Cd₂HgS₃ (cadmium mercury sulfide) (Cmc2₁), (100) slab, 18.6 Å film / HSE06 / EA 4.40 eV
Zr₃Se₂Te₄ (P3̄m1), substitutional Ta on the Zr site (next to 6 Te), 1 in 12 / r²SCAN / density of states within about 0.4 eV of the Fermi energy 0.302 states/eV per atom